Calculated properties

According to AM05, wurtzite aluminium nitride (under biaxial strain of -2.4% in the (0001) plane, other dimensions fixed) has an energy relative to the unstrained structure of 20.31 meV/atom and an average in-plane normal stress (+ tensile, − compressive) of -13.59 GPa.
At the DFT (PBE) level, a 2D slab of CdHgBr4 (+3.2% in-plane uniaxial strain perpendicular to the shortest lattice vector, other dimensions fixed) shows an energy relative to the unstrained structure of 2.518 meV/atom and a uniaxial stress as force per unit width (positive for tension) of 0.560 N/m.
At the GFN1-xTB (tight binding) level, rock salt titanium(III) nitride [Fm-3m] (+1.6% strain along the [001] axis, no transverse cell relaxation) shows an energy relative to the unstrained structure of 3.161 meV/atom and a longitudinal stress in uniaxial tension (+) or compression (−) of 5.594 GPa.
According to PET-MAD-S 1.6+D3(BJ) (machine-learned potential), GeSi4C7 [P-6] (sheared by +0.75% between the [11-20] and [1-100] axes) has an energy relative to the unstrained structure of 0.457 meV/atom and a σ_shear of 1.389 GPa.
At the Stillinger-Weber (force field) level, HgZnSSe [R3m] (-1% axial strain in the [0001] direction) shows an energy relative to the unstrained structure of 0.653 meV/atom and a longitudinal stress in uniaxial tension (+) or compression (−) of -0.873 GPa.
According to revPBE, NaSnN [P6_3mc] (-3% axial strain in the [0001] direction) has an energy relative to the unstrained structure of 4.635 meV/atom and a longitudinal stress in uniaxial tension (+) or compression (−) of -2.529 GPa.
According to PET-OMat-S (machine-learned potential), a 2D slab of HfTaSe4 (biaxial strain ε∥ = -1.5%) has an energy relative to the unstrained structure of 4.719 meV/atom and a mean in-plane 2D stress (positive = tensile) of -1.369 N/m.
At the DFT (PBE) level, BaCa2PAs [P4mm] (+1.6% biaxial strain in the (100) plane, other dimensions held) shows an energy relative to the unstrained structure of 3.678 meV/atom and an average in-plane normal stress (+ tensile, − compressive) of 1.017 GPa.
At the MACE-MPA-0 (machine-learned potential) level, Ti4GaAl3 [Pmmm] ((010) biaxial strain, ε = +1%) shows an energy relative to the unstrained structure of 2.428 meV/atom and an average in-plane normal stress (+ tensile, − compressive) of 2.421 GPa.
At the PBE0 level, Al2PAs [Cm] (+1% axial strain in the [100] direction) (remark: doubtful: it includes the strain energy of another functional's geometry) shows an energy relative to the unstrained structure of 0.734 meV/atom.
At the DFT (PBEsol) level, Ti3InN [Pm-3m] (+2.25% uniaxial strain along [110]) shows an energy relative to the unstrained structure of 1.252 meV/atom and a longitudinal stress in uniaxial tension (+) or compression (−) of 2.072 GPa.
At the DFT (PBEsol) level, Li2CuSb [F-43m] ((001) biaxial strain, ε = +1%) shows an energy relative to the unstrained structure of 0.597 meV/atom and an average in-plane normal stress (+ tensile, − compressive) of 0.734 GPa.
At the DFT (PBE) level, a 2D slab of indium(II) selenide (uniaxial ΔL/L0 = -0.8% along the in-plane direction orthogonal to a shortest lattice vector) shows an energy relative to the unstrained structure of 0.328 meV/atom and a uniaxial stress as force per unit width (positive for tension) of -0.365 N/m.
According to AM05, Hg4ZnTe5 [I-4m2] (under biaxial strain of +2.25% in the (110) plane, other dimensions fixed) has an energy relative to the unstrained structure of 9.160 meV/atom and an average in-plane normal stress (+ tensile, − compressive) of 1.797 GPa.
At the r2SCAN+D3(BJ) level, In2SSe2 [P-3m1] (-1% biaxial strain in the (0001) plane) shows an energy relative to the unstrained structure of 2.153 meV/atom and an average in-plane normal stress (+ tensile, − compressive) of -1.376 GPa.
At the MACE-MPA-0 (machine-learned potential) level, Fe [I4/mmm] (-1% biaxial strain in the (001) plane) (remark: doubtful) shows an energy relative to the unstrained structure of 0.855 meV/atom and an average in-plane normal stress (+ tensile, − compressive) of -1.472 GPa.
At the DFT (PBE) level, Sn7Ge3Si2 [P3m1] (-0.8% axial strain in the [1-100] direction) shows an energy relative to the unstrained structure of 0.084 meV/atom and a longitudinal stress in uniaxial tension (+) or compression (−) of -0.159 GPa.
At the MACE-MPA-0 (machine-learned potential) level, cubic cadmium(II) selenide [F-43m] ((001) biaxial strain, ε = +2%) shows an energy relative to the unstrained structure of 2.396 meV/atom and an average in-plane normal stress (+ tensile, − compressive) of 0.635 GPa.
According to rigid-ion Morse (force field), zirconium titanate [Cmmm] (+2.25% strain along the [010] axis, no transverse cell relaxation) has an energy relative to the unstrained structure of 9.264 meV/atom and a longitudinal stress in uniaxial tension (+) or compression (−) of 10.99 GPa.
At the DFT (r2SCAN) level, Al4PAs3 [P-43m] (+1% uniaxial strain along [001]) shows an energy relative to the unstrained structure of 0.582 meV/atom and a longitudinal stress in uniaxial tension (+) or compression (−) of 0.858 GPa.
At the SevenNet-l3i5 (machine-learned potential) level, sodium magnesium trifluoride [Pnma] (+3% axial strain in the [100] direction) shows an energy relative to the unstrained structure of 3.347 meV/atom and a longitudinal stress in uniaxial tension (+) or compression (−) of 3.066 GPa.
According to DFT (PBE), Si3Ge3N8 [Pm] (+3% shear strain between [100] and [010]) has an energy relative to the unstrained structure of 2.501 meV/atom and a σ_shear of 2.301 GPa.
At the DFT (PBEsol) level, a 2D slab of Sn2S3Se (biaxial strain ε∥ = +2%) shows an energy relative to the unstrained structure of 8.064 meV/atom and a mean in-plane 2D stress (positive = tensile) of 1.614 N/m.
At the SevenNet-l3i5+D3(BJ) (machine-learned potential) level, ZnSn3O4 [I4mm] (-2% axial strain in the [001] direction) shows an energy relative to the unstrained structure of 0.609 meV/atom and a longitudinal stress in uniaxial tension (+) or compression (−) of -0.573 GPa.